ordered Ge₀.₂₅Si₀.₇₅ [No. 12]
functional: r²SCAN
min. Ge–1NN distance: 2.386 angstrom
longest center-to-vertex distance in the Ge coordination polyhedron: 2.440 angstrom